DFT results

1. amorphous In-Ga-Zn-O (In:Ga:Zn = 10:1:1), O atom (bonded to 2 Ga and 1 Zn; 2.21 Å from the defect) at interstitial H (charge -1; as a hydroxyl; nearest metals Ga at 2.4 Å, In at 2.4 Å, Zn at 2.6 Å, In at 2.8 Å and In at 3.1 Å): DFT-r2SCAN (remark: not checked against measurements; a learned potential made the glass; metals trap two of the electrons, and in HSE06 such forms are almost never as stable as charge +1; includes a lasting rearrangement of the glass; without the cell's charged background, about 0.2 eV higher per unit of positive charge; with the core hole its sign may differ) O 1s BE shift (initial state only) vs. mean O BE of the defect-free film 0.52 eV, O 1s BE shift (initial state only, same atom, defective minus pristine) 0.10 eV
2. In-Ga-O in the amorphous phase (In:Ga at. ratio 2:1), H atom (neighbours In at 1.76 Å (which has 5 O), In at 2.22 Å (6 O); nearest O at 2.16 and 2.41 Å) at interstitial H (charge -1; as H on metal; nearest metals In at 1.8 Å, In at 2.2 Å, Ga at 2.3 Å, In at 2.6 Å and Ga at 3.5 Å): DFT-r2SCAN (remark: such values missed their lab check, which had only other elements; a learned potential made the glass; usually not the lowest form at this charge) ²H quadrupolar coupling constant (C_Q) 0.050 MHz, asymmetry parameter η of the electric field gradient tensor 0.32
3. α-quartz silica (P3₂21), defect pair of an As atom occupying a Si lattice site and a B atom occupying a Si lattice site, charge -1, spin 1/2, about C1 symmetry, nucleus: Si with 4 O at 1.60 to 1.63 Å, 3.19 Å from the atom with the most spin: DD-PBE0 on HSE06 geometries (remark: this charge is never the stable one) Voronoi atomic spin population ρ 0.006 electrons
4. bare Ru(0001), reaction Ru(tmm)(CO)3 → C7H5O3Ru* + H* (by C-H scission; Ru(tmm)(CO)3 = tricarbonyl(trimethylenemethane)ruthenium) at a full inhibitor layer of 1,3-dimethylimidazol-2-ylidene (bound by IMe → C5H7N2* + ½ H2; 3.8 per nm²), less one molecule per cell,, 1.57 nm² cell: optB88-vdW//r2SCAN+rVV10 (remark: not checked against measurements; the top may be a constrained point on the way into the layer) saddle-point energy relative to the isolated reactants 0.19 eV, ΔETS = ETS(with inhibitor) − ETS(without inhibitor), best site on each surface 2.91 eV
5. amorphous In-Ga-Zn-O (In:Ga:Zn = 2:1:2), 10 O atoms (those within 4 Å of the defect) at interstitial H (charge -1; as H on metal; nearest metals In at 1.9 Å, In at 2.0 Å, Zn at 3.1 Å, Zn at 3.2 Å and In at 3.3 Å): DFT-r2SCAN (remark: not checked against measurements; a learned potential made the glass; the structure isn't a minimum in HSE06; usually not the lowest form at this charge; without the cell's charged background, about 0.2 eV higher per unit of positive charge) average defect-induced change in the initial-state O 1s binding energy of the same atoms -0.03 eV
6. Al₃Sc(111) slab with one Ta atom substituted at the Sc site 2.6 Å below its Al/Sc-terminated surface: rev-vdW-DF2 height of Ta relative to the top atomic plane of the clean surface -2.72 Å, distance of Ta from the ideal lattice position 0.13 Å, d_min(Ta–Al) 2.77 Å, Bader charge on Ta -0.62 e, largest host-lattice atomic displacement u_max 0.09 Å
7. cubic iridium (Fm-3m), in biaxial tension in (110), equal strains in the plane, free along its normal: DFT-r2SCAN min. phonon freq. (4% biaxial strain, small-supercell q-points, excl. Γ acoustic modes, imaginary if < 0) 2.40 THz, min. phonon freq. (6% biaxial strain, small-supercell q-points, excl. Γ acoustic modes, imaginary if < 0) 1.74 THz
8. clean (110) surface of RuAl, F atom (bonded to Si; one of 2 alike) of intact adsorbed SiF2, coverage 1.00 per nm²: r2SCAN ΔSCF on r2SCAN+rVV10 geometries (remark: its lab check passed, but had no case like this) F 1s core-electron binding energy (CEBE) from EF on a scale anchored to one measured line 684.93 eV
9. amorphous In-Ga-Zn-O (In:Ga:Zn = 1:1:2), O atom (bonded to 3 In and 1 Zn; 3.07 Å from the defect) at an O vacancy holding one H (charge +1; as H on metal; the missing O was bonded to 1 In and 2 Zn; nearest metals Zn at 1.8 Å, Zn at 1.9 Å, In at 2.8 Å, Zn at 2.8 Å and Zn at 3.3 Å): LAK on r2SCAN geometries (remark: such values missed their lab check; a learned potential made the glass; the sign means little, as η is near 1) oxygen-17 quadrupolar coupling C_Q -2.05 MHz
10. amorphous In-Ga-Zn-O (In:Ga:Zn = 4:2:3), Zn atom (bonded to 4 O at 1.90 to 2.09 Å), defect-free, quenched sample 3: r2SCAN with semicore states (remark: such values missed their lab check; a learned potential made the glass) C_Q(⁶⁷Zn) 20.1 MHz
11. wurtzite aluminum nitride, C atom occupying a N lattice site, net spin 2 μB at charge +1 and 1 μB at charge 0: HISS + one-dimensional multiphonon theory with HSE06 coupling (remark: from an extrapolated curve; such values missed their lab check badly, and real capture can be far faster) hole capture cross section by direct multiphonon emission at 300 K for the defect in charge state 0 1.3e-15 cm²
12. O-deficient, Ba-doped monoclinic HfO₂ (P21/c), 3.12% of cation sites holding Ba and 1.56% of O sites empty for charge neutrality, clamped to the polar phase's (001) plane at -2% biaxial strain, in its own lowest orientation, one quasi-random Hf31BaO63 cell: DFT-r2SCAN (remark: not checked against measurements) energy above the polar Pca2_1 film -35.7 meV per formula unit
13. amorphous In-Ga-Zn-O (In:Ga:Zn = 1:3:6), O atom (neighbours Ga at 1.82 Å (which has 4 O), Ga at 1.86 Å (3 O), Zn at 1.99 Å (4 O); 2.97 Å from the defect) at an O vacancy holding one H (charge 0; as H on metal; the missing O was bonded to 1 In, 2 Ga and 1 Zn; nearest metals Ga at 1.7 Å, Ga at 1.9 Å, Zn at 1.9 Å, In at 2.6 Å and Ga at 3.2 Å): DFT-r2SCAN (remark: not checked against measurements; a learned potential made the glass; this form is never the stable one in HSE06) ¹⁷O Fermi contact term -46.6 MHz, principal value of A(¹⁷O) with the smallest magnitude -31.7 MHz, ¹⁷O hyperfine principal value (intermediate in magnitude) -32.0 MHz, largest-magnitude principal value of the ¹⁷O hyperfine tensor -76.1 MHz
14. InGaZnO₄ (amorphous), O atom (neighbours Ga at 1.84 Å (which has 4 O), Ga at 1.84 Å (4 O), Zn at 2.03 Å (4 O); 3.77 Å from the defect) at an O vacancy (charge 0; the missing O was bonded to 1 In and 2 Ga; nearest metals Ga at 1.9 Å, In at 2.2 Å, Ga at 3.0 Å, In at 3.0 Å and Zn at 3.5 Å): r2SCAN ΔSCF (remark: not checked against measurements; a learned potential made the glass; includes a lasting rearrangement of the glass) O 1s binding energy relative to the average for oxygen in the defect-free film 0.24 eV
15. free-standing ZrO₂ slab (parent phase: tetragonal P42/nmc, orientation: (100), cation layers: 8), indexed on a 3.6 × 3.6 × 5.2 Å cell, with 3 × (O added as a peroxide) on each face per 37 Å² cell: r2SCAN+rVV10 (remark: not checked against measurements; it may have no barrier to the lower form; only metastable) effective coordination number (ECoN) of cation layer 1, counted from the surface (average of the two surfaces) 7.1, effective coordination number (ECoN) of cation layer 2, counted from the surface (average of the two surfaces) 7.3, effective coordination number (ECoN) of cation layer 3, counted from the surface (average of the two surfaces) 6.8, effective coordination number (ECoN) of cation layer 4, counted from the surface (average of the two surfaces) 6.8
16. transition state of the gas-phase reaction Mo(cyclo[CH2CHCHCHCHCHCH])(CO)2 + B(OH)(OSiH3)2 → MoH(cyclo[CH2CHCHCHCHCHCH])(OB(OSiH3)2)(CO)2, singlet path; second reactant: a molecular model of boron's hydroxyl; surface modeled: silica: ωB97X-D3(BJ) length of the H-O bond being cleaved 1.41 Å, Mayer bond order (MBO) of the H–O bond being broken 0.23, Mo-H distance (forming bond) 1.70 Å, Mayer's bond order for the nascent molybdenum-hydrogen bond 0.55, Mo-O distance (forming bond) 2.20 Å, Mayer's bond order for the nascent molybdenum-oxygen bond 0.30
17. gas-phase reaction Si(CH3)3(N(CH3)2) + Si(O)(OSiH3)3 → Si(CH3)3(N(CH2)(CH3)) + Si(OH)(OSiH3)3, second reactant: a molecular model of a non-bridging oxygen, which is an Si-O radical; surface modeled: silica: collision theory for hard spheres 5 Å across (remark: not checked against measurements; no saddle was found, and the real rate may be far lower) log10 of an upper limit on the rate constant (cm³ molecule⁻¹ s⁻¹) at 100 °C in the high-pressure limit -9.6, log10 of an upper limit on the rate constant (cm³ molecule⁻¹ s⁻¹) at 200 °C in the high-pressure limit -9.5, log10 of an upper limit on the rate constant (cm³ molecule⁻¹ s⁻¹) at 300 °C in the high-pressure limit -9.5, log10 of an upper limit on the rate constant (cm³ molecule⁻¹ s⁻¹) at 400 °C in the high-pressure limit -9.5
18. Ni in place of one Mo atom 5.0 Å below the Si-terminated tetragonal MoSi2(112) surface: BEEF-vdW on rescaled rev-vdW-DF2 geometries (remark: the same calculation in rev-vdW-DF2 missed its lab check on pure metals) Ni-for-Mo replacement energy (reference states: ferromagnetic solid for Ni, elemental solid for Mo) 1.87 eV
19. shandite-type Ni₃Sn₂S₂, r2SCAN structure: LAK areal ballistic conductance for transport normal to the (0001) plane 0.315 ×10¹⁵ S/m², areal ballistic conductance for transport normal to the (10-10) plane 0.452 ×10¹⁵ S/m², areal ballistic conductance for transport normal to the (11-20) plane 0.449 ×10¹⁵ S/m², areal ballistic conductance for transport normal to the (10-11) plane 0.436 ×10¹⁵ S/m²
20. slab of Si(110) whose top-layer atoms are each capped with one H, etch step (*Si)SiF3 + H2O(g) → *SiH + SiF3(OH)(g) (H2O breaking the last Si-Si back bond; once the site has reacted with 2 HF), 1.25 nm² cell: r2SCAN+rVV10 (remark: may include the relief of strain in an etched pit) shift in the out-of-plane dipole per cell relative to the pre-step surface (positive toward vacuum, after reaction and loss of any volatile product) 0.16 e Å
21. rutile (titanium dioxide), Ni interstitial defect: DFT-HSE06 (remark: a lower state may be missing; this method missed its lab check on levels) ZPL (e⁻ capture at q = +3) 1.96 eV, Franck-Condon shift dFC for capture of an electron by a center of charge +3 1.02 eV, average phonon energy for electron capture in charge state +3 82 meV, lower bound to the Huang-Rhys S factor for electron capture at a centre in charge state +3 12.5, classical barrier for nonradiative electron capture in the +3 charge state 0.21 eV, emission peak energy for radiative electron capture in charge state +3 0.93 eV
22. gas-phase reaction Co(acac)(CO)2 → Co(CO)2 + acac, acac: acetylacetonato: a collision-limit estimate on PBE0-D3(BJ) (remark: not checked against measurements; a ground state's spin is unsure) log10 of an upper bound on the high-pressure rate constant in s⁻¹ at 200 °C -19.8, log10 of an upper bound on the high-pressure rate constant in s⁻¹ at 300 °C -13.0, log10 of an upper bound on the high-pressure rate constant in s⁻¹ at 400 °C -8.3
23. amorphous SiOCN (hydrogen content 11 at.%, cell composition Si₄₀O₄₀N₁₈C₁₀H₁₄), one H2O molecule, at one cell's lowest site, centred 2.21 Å from the nearest atom of the undisturbed glass, closest contact H to O 1.85 Å, at rest: r2SCAN+rVV10 (remark: the glass is a bond-switching model; for the intact gas, which may also react with the glass) ω_harm of the guest (7th highest mode, fixed host) 180 1/cm, ω_harm of the guest (8th highest mode, fixed host) 150 1/cm, ω_harm of the guest (9th highest mode, fixed host) 90 1/cm
24. an isolated pair of neutral P and Zn atoms, lowest electronic state found, relative to the separate atoms: scalar-relativistic PBE0 (remark: not checked against measurements) interaction potential at an internuclear distance of 0.2 Å 8560.2 eV, interaction potential at an internuclear distance of 0.25 Å 5355.7 eV, interaction potential at an internuclear distance of 0.3 Å 3495.5 eV, interaction potential at an internuclear distance of 0.35 Å 2349.3 eV, interaction potential at an internuclear distance of 0.4 Å 1633.3 eV, interaction potential at an internuclear distance of 0.45 Å 1176.9 eV
25. hafnium-doped R3m InGaZnO₄ with a dopant concentration of 3.1×10²¹ cm⁻³ (25% of the zinc sites), crystal with Ga and Zn in separate layers, periodic array of neutral dopants, at the undoped r2SCAN lattice, no spin-orbit coupling: TASK on r2SCAN geometries (remark: not checked against measurements; the valence band edge is ill-defined) shift on doping of the fourth-lowest level into which the valence band edge splits -0.574 eV, spectral weight of the fourth-lowest level into which the valence band edge splits 33 %
26. an isolated pair of neutral N and Rh atoms, lowest electronic state found, spin-unrestricted: scalar-relativistic CCSD(T) (remark: unlike r2SCAN's) net number of unpaired electrons at 0.6 Å 0.00, net number of unpaired electrons at 1.4 Å 0.00, net number of unpaired electrons at 1.5 Å 0.00
27. OH-terminated α-Al₂O₃(0001) with 15.3 bridging OH nm⁻², band of the Mo-F stretch of F bonded to Mo (mixed with the bend of OH bonded to two Al; the higher in wavenumber of 2 such; one mode per cell) at the reacting site before the step O-H* + O-MoF5* → (O)2MoF4* + HF (earlier: MoF6 binds at O-H and loses F as HF), 1.4 nm² cell: rev-vdW-DF2 average interatomic distance in the bonds that stretch 1.880 Å
28. Hf₀.₅Zr₀.₅O₂, polar orthorhombic phase (Pca21), (011) film at +3% biaxial strain, one quasi-random Hf16Zr16O64 cell, single domain, axis 1 the long one and 3 along the polarization as counted from fluorite: r2SCAN+rVV10 clamped-ion piezoelectric coefficient e33 0.60 C/m2, e33^int -2.74 C/m2, clamped-ion elastic stiffness C33 409 GPa
29. reaction Ni(tmeda)Cl2* + SiI3* → Ni(tmeda)Cl* + SiClI3* on Ni-terminated δ-Ni2Si(100) (axes b < a < c), tmeda: tetramethylethylenediamine: harmonic transition-state theory on r2SCAN+rVV10//rev-vdW-DF2 (remark: the same calculation in rev-vdW-DF2 missed its lab check on barriers; close to its periodic image, so may depend on the cell's size; only an estimate, as no saddle converged; further bonds break past the saddle) log10 of the forward rate constant in s⁻¹ at 200 °C, per site at unit coverages 1.2, log10 of the forward rate constant in s⁻¹ at 300 °C, per site at unit coverages 3.4, log10 of the forward rate constant in s⁻¹ at 400 °C, per site at unit coverages 4.9, log10 of the site-normalized backward rate constant in s⁻¹ at unit coverages, 300 °C 4.2
30. polar Pca2₁ phase of HfO₂ with 3.12 cat.% Ba and compensating vacancies on 1.56% of O sites, stress-free, one quasi-random Hf31BaO63 cell, uniform polarization reversal through the tetragonal structure: DFT (LDA) (remark: not checked against measurements) barrier height for polarization switching 78.3 meV per formula unit, energy difference between the reversed and initial states at fixed dopant positions 49.7 meV per formula unit, c-axis spontaneous polarization, half the polarization change on switching 51.3 μC/cm²
31. trigonal ditungsten carbide (P-31m), one H atom captured by the C monovacancy, the lowest of the inequivalent C sites, H next to 6 W, including the vacancy's formation, H taken from H2 gas, removed C referred to the pure element: PBEsol on rescaled r2SCAN geometries (remark: not checked against measurements) solution energy E_sol excluding zero-point energy 0.04 eV, zero-point-corrected dissolution energy (zero-point term from r²SCAN) 0.06 eV
32. amorphous HfO2 with 6.7 OH per nm², reaction O-H* + HfCl4 → O-HfCl3* + HCl at a full inhibitor layer of trimethoxy(phenyl)silane (bound by SiPh(OMe)3 + H* → SiC8H11O2* + CH4O; 2.5 per nm²), less one molecule per cell,, 1.19 nm² cell: r2SCAN+rVV10 (remark: not checked against measurements; one patch of a glass that a learned potential made; the reference layer relaxed to a lower form) saddle-point energy relative to the isolated reactants -0.79 eV, energy barrier with respect to the adsorbed state 1.72 eV, ΔETS = ETS(with inhibitor) − ETS(without inhibitor), best site on each surface 0.85 eV, energy change of reaction from isolated reactants to adsorbed products -1.85 eV, ΔE, separated reactants → separated products -1.37 eV